{"compound": "cubic AlSb(110) surface", "system": "10.9 Å thick film", "method": "LAK", "specific surface energy [J m-2]": 0.67}
{"compound": "anosovite-type Ta3N5(001) surface", "system": "15.4 Å thick film", "method": "PBEsol", "specific surface energy [J m-2]": 1.93}
{"compound": "CrB-type YGe(110) surface", "system": "12.0 Å thick film", "method": "r²SCAN", "remark": "doubtful: it includes the strain energy of another functional's geometry", "specific surface energy [J m-2]": 1.63}
{"compound": "PbCl2-type BaF2(001) surface", "system": "4.0 Å thick film", "method": "PET-OMAD-S (machine-learned potential)", "specific surface energy [J m-2]": 0.37, "measured": "BaF2 (fluorite, Fm-3m): surface energy 0.28 J/m² (controlled cleavage)"}
{"compound": "Sn2W(0001) surface", "space_group": "P6_222, #180", "system": "12.5 Å thick film", "method": "r²SCAN", "specific surface energy [J m-2]": 0.97}
{"compound": "RhZr2(101) surface", "space_group": "I4/mcm, #140", "system": "10.5 Å thick film", "method": "r²SCAN", "specific surface energy [J m-2]": 1.82}
{"compound": "In3PAs2", "space_group": "Imm2", "system": "(100) surface, 4.3 Å film", "method": "PET-OMAD-S (machine-learned potential)", "specific surface energy [J m-2]": 0.50}
{"compound": "CdZn2S2Se", "space_group": "I-4m2", "system": "(100) surface, 7.9 Å film", "method": "r²SCAN", "specific surface energy [J m-2]": 0.45}
{"compound": "AlGa2P3(100) surface", "space_group": "Imm2, #44", "system": "11.7 Å thick film", "method": "LDA", "remark": "doubtful: it includes the strain energy of another functional's geometry", "specific surface energy [J m-2]": 1.03}
{"compound": "ZnSrPF(100) surface", "space_group": "P4/nmm, #129", "system": "8.1 Å thick film", "method": "PBE", "specific surface energy [J m-2]": 0.67}
{"compound": "ordered Hf0.5Zr0.5N(110) surface", "space_group": "P4/mmm, #123", "system": "6.9 Å thick film", "method": "PBE", "specific surface energy [J m-2]": 1.41}
{"compound": "AlGaInBSb4(010) surface", "space_group": "Cm, #8", "system": "8.5 Å thick film", "method": "r²SCAN", "remark": "doubtful: it includes the strain energy of another functional's geometry", "specific surface energy [J m-2]": 0.35}
{"compound": "MgCdZnO3", "space_group": "P3m1", "system": "(11-20) surface, 5.0 Å film", "method": "PBE", "specific surface energy [J m-2]": 0.87}
{"compound": "Nb2TaC3(10-10) surface", "space_group": "P-3m1, #164", "system": "5.4 Å thick film", "method": "PBEsol", "specific surface energy [J m-2]": 3.52}
{"compound": "Sr2CuO3", "space_group": "Immm", "system": "(001) surface, 6.4 Å film", "method": "PBE+D3", "specific surface energy [J m-2]": 0.82}
{"compound": "CaGeSi", "space_group": "R3m", "system": "(11-20) surface, 7.8 Å film", "method": "PBE", "specific surface energy [J m-2]": 0.89}
{"compound": "Hg2P3Cl(001) surface", "space_group": "C2/c, #15", "system": "11.2 Å thick film", "method": "PBEsol", "specific surface energy [J m-2]": 0.63}
{"compound": "Pt2GeSi", "space_group": "Pmn21", "system": "(100) surface, 5.5 Å film", "method": "PET-OMat-S (machine-learned potential)", "specific surface energy [J m-2]": 1.18}
{"compound": "AlNaGe(100) surface", "space_group": "P4/nmm, #129", "system": "6.3 Å thick film", "method": "MACE-MPA-0 (machine-learned potential)", "specific surface energy [J m-2]": 0.62}
{"compound": "PtRh(11-20) surface", "space_group": "R-3m, #166", "system": "5.5 Å thick film", "method": "PET-OMAD-S (machine-learned potential)", "specific surface energy [J m-2]": 2.48}
{"compound": "WP(11-20) surface", "space_group": "P-6m2, #187", "system": "11.3 Å thick film", "method": "PET-OMAD-S (machine-learned potential)", "specific surface energy [J m-2]": 2.47}
{"compound": "Sr3CrN3", "space_group": "P63/m", "system": "(0001) surface, 13.0 Å film", "method": "LDA", "remark": "doubtful: it includes the strain energy of another functional's geometry", "specific surface energy [J m-2]": 0.81}
{"compound": "GaIn5As6(010) surface", "space_group": "Cm, #8", "system": "6.5 Å thick film", "method": "r²SCAN", "remark": "doubtful: it includes the strain energy of another functional's geometry", "specific surface energy [J m-2]": 0.63}
{"compound": "Rb6PAs", "space_group": "P-6m2", "system": "(11-20) surface, 12.2 Å film", "method": "PBE", "remark": "doubtful: the cells may differ in a second way, such as a distortion that only some of them made, so their differences needn't come from the stated change", "specific surface energy [J m-2]": 0.15}
{"compound": "TiSiC2(11-20) surface", "space_group": "P3m1, #156", "system": "8.1 Å thick film", "method": "PBE", "remark": "doubtful: it includes the strain energy of another functional's geometry", "specific surface energy [J m-2]": 1.87}
{"compound": "Sn4PbSeTe4(100) surface", "space_group": "I4mm, #107", "system": "9.0 Å thick film", "method": "PBE", "specific surface energy [J m-2]": 0.16}
{"compound": "Pt3Se4Te2(100) surface", "space_group": "C2/m, #12", "system": "10.1 Å thick film", "method": "PBEsol", "remark": "doubtful: it includes the strain energy of another functional's geometry", "specific surface energy [J m-2]": 0.83}
{"compound": "wilkmanite (Ni3Se4)", "system": "(110)-oriented surface, 10.4 Å thick film", "method": "PBE", "specific surface energy [J m-2]": 0.36}
{"compound": "TiYGe(100) surface", "space_group": "P4/nmm, #129", "system": "4.0 Å thick film", "method": "PBEsol", "specific surface energy [J m-2]": 1.65}
{"compound": "PbS(10-10) surface", "space_group": "P6_3mc, #186", "system": "7.1 Å thick film", "method": "PET-OMAD-S (machine-learned potential)", "remark": "doubtful", "specific surface energy [J m-2]": 0.31}
{"compound": "NbPSe(100) surface", "space_group": "Immm, #71", "system": "6.9 Å thick film", "method": "PET-MAD-S 1.6 (machine-learned potential)", "specific surface energy [J m-2]": 1.22}
{"compound": "Al2O3(11-20) surface", "space_group": "R-3, #148", "system": "7.2 Å thick film", "method": "PBEsol", "specific surface energy [J m-2]": 1.87, "measured": "Al2O3 (phase not stated): mean surface energy 0.9 J/m²"}